Computed values

formula; symmetry; system; lab value; theory; remark; result
trigonal SrFeCr2O8; P-3m1, no. 164; -; -; PBEsol+SOC; -; "DOS near EF (about ±0.4 eV) 0.265 states/eV per atom; largest local magnetic moment (spin contribution) 3.530 μB; magnitude of the largest atomic orbital magnetic moment 0.069 μB"
tetragonal MnPt; P4/mmm, no. 123; -; ordered moment 4.3 μB (for Mn, neutron diffraction); LDA; -; "DOS near EF (about ±0.4 eV) 0.653 states/eV per atom; largest local magnetic moment (spin contribution) 3.429 μB"
triclinic Ag2CdCu3Ga2S8; P1, no. 1; at a pressure of 8 GPa; -; r2SCAN; -; DOS near EF (about ±0.4 eV) 0.511 states/eV per atom
L12 LaPd3; -; -; -; rVV10; -; DOS near EF (about ±0.4 eV) 0.310 states/eV per atom
Ni2MnFe; Pmmm; -; -; HSE06; -; "DOS near EF (about ±0.4 eV) 0.379 states/eV per atom; spin polarization near the Fermi level -39.65 %; largest local magnetic moment (spin contribution) 3.823 μB"
tetragonal ZrPt2In; P4_2/mmc, no. 131; -; -; MVS; -; DOS near EF (about ±0.4 eV) 0.624 states/eV per atom
tetragonal ordered Mg0.5Cd0.5Y3In2; P4/mmm, no. 123; -; -; MS-PBEl; -; DOS near EF (about ±0.4 eV) 0.611 states/eV per atom
hexagonal TiMo2TaS8; P-6m2, no. 187; -; -; rev-vdW-DF2; -; DOS near EF (about ±0.4 eV) 0.312 states/eV per atom
Ir3NiSi2; I-42d; -; -; PBEsol; -; "DOS near EF (about ±0.4 eV) 0.648 states/eV per atom; ΔE relative to the P-4m2 configuration 0.136 meV atom⁻¹"
hexagonal ZrMn6AlIn3Sn2; P-6m2, no. 187; spins antiparallel between neighbouring (0001) planes; -; MS-PBEl; -; "DOS near EF (about ±0.4 eV) 0.775 states/eV per atom; largest local magnetic moment (spin contribution) 2.717 μB"
IrGa2O6; Pnnm; +2% uniaxial strain along [100]; -; r2SCAN; -; "DOS near EF (about ±0.4 eV) 0.458 states/eV per atom; elastic strain energy 1.240 meV atom⁻¹; uniaxial stress (tension positive) 1.959 GPa"
tetragonal HfFeCoSi; P4_222, no. 93; -; -; HLE17; -; "DOS near EF (about ±0.4 eV) 0.567 states/eV per atom; spin polarization near the Fermi level 16.84 %; largest local magnetic moment (spin contribution) 1.304 μB"
tetragonal La3Ni2N6; I4/mmm, no. 139; at a pressure of 6 GPa; -; vdW-DF-C09; doubtful: the average over energy may be far from the value at the Fermi level itself, and can even change the other way; DOS near EF (about ±0.4 eV) 0.657 states/eV per atom
orthorhombic CuInSbO4; Imma, no. 74; -; -; r2SCAN+D4; -; DOS near EF (about ±0.4 eV) 0.226 states/eV per atom
orthorhombic Zr3Sc3Rh4In6; Amm2, no. 38; -; -; GAM; -; DOS near EF (about ±0.4 eV) 0.653 states/eV per atom
tetragonal Co3Pb2Al; I4/mmm, no. 139; -; -; EV93; -; "DOS near EF (about ±0.4 eV) 0.563 states/eV per atom; spin polarization near the Fermi level -20.09 %; largest local magnetic moment (spin contribution) 0.850 μB"
monoclinic HfVPt2Se8; P2/m, no. 10; spins antiparallel between neighbouring (001) planes; -; HSE06+D3(BJ); -; "DOS near EF (about ±0.4 eV) 0.250 states/eV per atom; largest local magnetic moment (spin contribution) 1.789 μB"
monoclinic FePtSe4; P2_1/c, no. 14; at the lattice parameters of FeNiSe4; -; HSE06; -; DOS near EF (about ±0.4 eV) 0.468 states/eV per atom
triclinic Cd2Ga2Sn3; P-1, no. 2; P-1-ordered, unlike-pair fraction 50%; -; PBEsol+D3; -; DOS near EF (about ±0.4 eV) 0.433 states/eV per atom
orthorhombic Fe5Co6In; Immm, no. 71; -; -; r2SCAN; -; "DOS near EF (about ±0.4 eV) 0.264 states/eV per atom; spin polarization near the Fermi level 9.41 %; largest local magnetic moment (spin contribution) 3.112 μB"
trigonal TaSi2C3; P3m1, no. 156; at a pressure of 6 GPa; -; PBEsol+SOC; -; DOS near EF (about ±0.4 eV) 0.209 states/eV per atom
La3Y3P2As4; C2; +1.5% uniaxial strain along [010]; -; PBEsol; -; "DOS near EF (about ±0.4 eV) 0.166 states/eV per atom; elastic strain energy 1.805 meV atom⁻¹; uniaxial stress (tension positive) 1.528 GPa"
Ta4MoSSe9; R3m; +2.4% biaxial strain in the (0001) plane; -; rVV10; -; "DOS near EF (about ±0.4 eV) 0.582 states/eV per atom; elastic strain energy 14.93 meV atom⁻¹; mean in-plane normal stress in the tension-positive convention 4.345 GPa"
orthorhombic Cd4LaZn; Pmma, no. 51; at the lattice parameters of Mg4LaZn; -; r2SCAN; -; DOS near EF (about ±0.4 eV) 0.372 states/eV per atom
tetragonal Ta5In11; P4mm, no. 99; -; -; mBEEF; -; DOS near EF (about ±0.4 eV) 0.514 states/eV per atom
trigonal TiPtS2Se2; P-3m1, no. 164; -; -; vdW-DF-cx; -; DOS near EF (about ±0.4 eV) 0.277 states/eV per atom
cubic Mg4Au8Al3Si; Pm-3m, no. 221; -; -; HSE06; -; DOS near EF (about ±0.4 eV) 0.228 states/eV per atom
Ir2Rh4Al3Cd3; Pmmm; on the lattice of Ir2Rh4Al3Ga3; -; TASK; -; DOS near EF (about ±0.4 eV) 0.273 states/eV per atom
monoclinic W2Pt2AlCu; P2_1/m, no. 11; -3% biaxial (001) strain at constant perpendicular cell length; -; PBEsol; -; "DOS near EF (about ±0.4 eV) 0.477 states/eV per atom; elastic strain energy 49.42 meV atom⁻¹; mean in-plane normal stress in the tension-positive convention -19.74 GPa"
Ni5Cu7; Cmmm; -; -; HSE06; -; "DOS near EF (about ±0.4 eV) 0.309 states/eV per atom; spin polarization near the Fermi level -20.46 %; largest local magnetic moment (spin contribution) 0.852 μB"
triclinic Ag3AuSb4Te4; P1, no. 1; ordered Cm structure; -; optB88-vdW; -; DOS near EF (about ±0.4 eV) 0.296 states/eV per atom
monoclinic AgSn2Se3; C2/c, no. 15; -; -; WC; -; DOS near EF (about ±0.4 eV) 0.373 states/eV per atom